Computed values

Q: What does HSE06 on r2SCAN geometries give for Zn interstitial in a-MgSiO3 (charge 0, mean over cells' lowest sites) (remark: not checked against measurements; a learned potential made the glass)?
A: The solution energy (against a free Zn atom) is 0.15 eV.

Q: What does PBEsol on rescaled r2SCAN geometries give for (100) cleavage with V replacing Ti atoms at the fracture plane in titanium mononitride (TiN) [Fm-3m] (2.79 V per nm² or 1 per 4 primitive cells of the plane, neutral cell, cut between atomic planes 2.12 Å apart, with Ti and N outermost on both sides) (remark: not checked against measurements; may be of another magnetic state)?
A: The change in the rigid work of separation per V atom (from the pure crystal's) is 0.22 eV, the peak traction (in rigid separation, estimated at r2SCAN's peak opening) is 34.8 GPa and the relative change in the peak traction (from the pure crystal's, estimated at r2SCAN's peak opening) is 3.9 %.

Task: estimate the LC-ωPBE-D3(BJ)/SMD//B3LYP-D4 result for the reaction in water in which HO2⁻ retains its O–O bond while cleaving the Si–O bond of a Si(OSiH3)(OH)2-OH cluster used to model SiO2 (3 further explicit waters, etchant at 1 mol/L, associative path) (remark: this method missed its lab check; the change with temperature is unreliable).
Answer: log10 of the Eyring rate per bond in s⁻¹ (80 °C, 1 mol/L of etchant) 1.2

Q: What does HSE06 on r2SCAN geometries give for an O atom (bonded to 4 In at 2.08 to 2.30 Å) in amorphous In-Zn oxide (In:Zn = 5:1) (defect-free, quenched sample 4) (remark: such values missed their lab check; a learned potential made the glass)?
A: The quadrupole coupling C_Q of ¹⁷O is -2.73 MHz.

Q: What does HSE06 ΔSCF on r2SCAN+rVV10 geometries give for an I atom (in H2ISi; bonded to Si, and to Al of the surface) of reacted SiH2I2 (split into H2ISi (on Al and N) and I (on Al)) on bare AlN(10-10) (coverage 1.08 per nm²) (remark: not checked against measurements; other products may be lower)?
A: The core-level I 3d5/2 binding-energy shift (relative to I bonded to Si in gaseous SiH2I2) is -1.36 eV.

Q: What does GGA-PBEsol give for interstitial O atom at the boundary between fcc Ir grains meeting on (1 -4 1)/(-11 -4 5), asymmetric Σ27, 35.4° (site ranked 64 of 123 from the most stable by a learned potential, 1.06 solute atoms per nm²) (remark: not checked against measurements)?
A: The segregation energy from its most stable site in bulk Ir (negative if bound) is -0.57 eV.

Q: What does PBEsol on r2SCAN+rVV10 geometries give for a free-standing (011) film of 4 cation layers cut from polar orthorhombic (Pca21) Hf0.5Zr0.5O2 (polar axis c, Hf and Zr in alternate planes, 1×2 cell, with 1 × (O²⁻ added on the positive face and O²⁻ taken off on the negative face) per 75 Å² cell, faces named by its polarization as cut) (remark: not checked against measurements; the film left that phase as it relaxed, and what it became depends on the search; the bare film is only metastable)?
A: The energy change from the bare film (per pair of charges put on the faces, negative if favorable) is -2.807 eV.

Task: estimate the HSE06 (relaxed in HSE06) result for hydrogen interstitial defect in a-In-W-O, In/W = 5/1 (remark: a learned potential made the glass; not checked against measurements; the RPA puts such levels lower in energy; single trapped electrons weren't searched, and may be lower in hybrids).
Answer: standard deviation over sites of the transition level (+1/-1) 0.18 eV, standard deviation over sites of the transition level (+1/-1, after any downhill hop at each charge) 0.18 eV and standard deviation over sites of the transition level (+1/-1, counting only the hydride at -1) 0.19 eV

Task: estimate the rev-vdW-DF2 result for the reaction Ni(CH2CHCH2)(Cp)* → Ni(CH2CHCH)(Cp)* + H* on Ni/Si-terminated NiSi(111) precovered with 2.6 H per nm² (1.16 nm² cell) (remark: the surface itself rearranges; the layer rearranges into a higher form than its reference, and a lower one may exist).
Answer: C-H distance in the transition state (breaking bond) 1.64 Å, magnitude of the transition state's imaginary frequency (rigid slab) 843 cm-1, net Bader charge on the adsorbate in the transition state -0.90 e and zero-point correction to the forward barrier -0.16 eV

Task: estimate the PBEsol + Kubo-Greenwood result for Ru randomly substituted for Al in aluminum (Al) [Fm-3m] (5.8 per 100 lattice sites, atoms at rest, averaged over directions).
Answer: residual resistivity 32.7 μΩ cm and residual resistivity per defect concentration 5.7 μΩ cm per % of sites

Q: What does HSE06 hybrid DFT give for a single Cl-for-O substitution in an amorphous oxide with cation composition In:Ga:Zn = 3:2:1 (Fermi level at the conduction band minimum, against ½Cl2 and ½O2) (remark: a learned potential made the glass; not checked against measurements)?
A: The standard deviation over sites of the formation energy (charge +1) is 0.54 eV.

Q: What does ωB97X-D3(BJ) give for the gas-phase abstraction Al(CH3)2Cl + O → Al(CH2)(CH3)Cl + OH?
A: The C-H distance (reacting bond in the first reactant) is 1.10 Å, the C-H Mayer bond order (reacting bond in the first reactant) is 0.93, the Hirshfeld charge on the Al in the first reactant is 0.58 e and the Hirshfeld charge on the C at the reaction site in the first reactant is -0.31 e.

Task: estimate the r2SCAN+rVV10 result for the band of the O-H stretch of hydrogen-bonded OH bonded to Si (one mode per cell) at the reacting site after the step O-H* + HfCp(NMe2)3 → O-Hf(NMe2)3* + CpH on α-cristobalite SiO2(101) surface with 4.9 single silanol groups per nm² (1.6 nm² cell) (remark: not checked against measurements; the product may have lower forms).
Answer: infrared intensity (per cell, field normal to the surface) 670 km/mol

Task: estimate the HSE06 hybrid DFT result for B on Si's site with added H near the interface of pseudomorphic Si0.75Ge0.25 on Si(001) (3.4 Å into the Si0.75Ge0.25 from interface 1) (remark: one site in one model; the passivant doesn't stay bonded at the defect; its rebonding leaves an atom further out short of a bond).
Answer: net spin moment (charge state -1) 1 μB and largest Hirshfeld spin of one atom, on Ge (charge state -1) 0.27 μB

Q: What does ωB97M-V/C-PCM//B3LYP-D4 give for the aqueous cleavage of the Si-O bond of SiF-O at a corner of the cube Si8O12, whose other corners bear H (a cluster model of SiO2) by water (3 further explicit waters, in pure water, associative path) (remark: this method missed its lab check; the change with temperature is unreliable)?
A: The log10 of the Eyring rate per bond in s⁻¹ (80 °C, in pure water) is 1.2 and the log10 of the Eyring rate per bond in s⁻¹ (160 °C, in pure water) is 2.0.

Q: What does TASK on r2SCAN geometries give for ZnO (space group P63mc) with 1.39% B occupancy of the Zn sites (5.9×10²⁰ B atoms per cm³) (periodic array of neutral dopants, at the undoped r2SCAN lattice, no spin-orbit coupling) (remark: not checked against measurements)?
A: The Fermi level above the conduction band edge (undoped host with as many electrons in jellium) is 0.793 eV.